Simulation summary

formula & symmetry & method & remark & result & expt. \\
\hline
BaSnGe & P6$_3$/mmc, #194 & r2SCAN & - & Ba 5d partial density of states at the Fermi level per eV per Ba atom 0.11; Sn 5s partial density of states at the Fermi level per eV per Sn atom 0.017; Sn 5p partial density of states at the Fermi level per eV per Sn atom 0.056; Ge 4s partial density of states at the Fermi level per eV per Ge atom 0.020; Ge 4p partial density of states at the Fermi level per eV per Ge atom 0.066 & - \\
Y$_2$NiAs & Amm2, #38 & r2SCAN & - & Y 4d partial density of states at the Fermi level per eV per Y atom 0.67; Ni 3d partial density of states at the Fermi level per eV per Ni atom 0.33; As 4s partial density of states at the Fermi level per eV per As atom 0.007; As 4p partial density of states at the Fermi level per eV per As atom 0.080 & - \\
ZrBe$_2$ & P6/mmm, #191 & r2SCAN & - & Zr 4d electron count per atom (filled states) 2.8; band center ε_4d − E$_F$ of occupied Zr states -1.54 eV & - \\
SrNi$_2$Ti$_2$O$_7$ & Fmm2, #42 & r²SCAN+U & - & cell volume per atom 11.0 Å³ per atom & - \\
ZrTi3Ru4 & Pmmm & r2SCAN & - & bare conduction-electron plasma energy E$_p$ 4.67 eV; lowest principal unscreened plasma frequency 4.46 eV; lowest volume plasmon energy E$_p$ 11.19 eV; total solar absorptance of an opaque surface 44 %; visible light transmission (VLT) through a 10 nm film 12 %; bandwidth of hyperbolic dispersion 0.00 eV & - \\
Cu3SbSe4 & P-43m & HSE06 & - & calculated band gap including spin-orbit coupling 0.00 eV & Cu3SbSe4 (I-42m): band gap 0.31 eV (298 K) \\
TlAgRhF$_6$ & P312, #149 & HSE06 & - & highest Rh on-site moment magnitude within atom-centered spheres 0.60 μ_B & - \\
Sn2P2S6 & R-3 & r²SCAN+rVV10 & - & E$_f$ -0.36 eV/atom & - \\
Sr$_5$Pt$_2$Au & I4/mcm, #140 & r2SCAN & metallic, and in good metals electrons carry most of the heat & Pugh's ductility index (B/G) 2.62; P-wave velocity V$_P$ 2.82 km s⁻¹; transverse acoustic velocity 1.42 km s⁻¹; average sound speed v$_{avg}$ 1.59 km s⁻¹; Θ$_D$ 150 K; minimal lattice thermal conductivity (k$_{min}$) 0.32 W/m-K & - \\
KAgMoCl$_6$ & P$\bar{3}$1c, #163 & r²SCAN+U+rVV10 & - & E$_f$ -1.23 eV/atom & - \\
Sc3P2Te & P63/mmc & r2SCAN & - & Te 5p electron count per atom (filled states) 4.6; band center ε_5p − E$_F$ of occupied Te states -3.79 eV & - \\
CuAu$_8$Ge$_2$ & C2/m, #12 & r2SCAN & - & N(E$_F$) 0.31 per eV per atom & - \\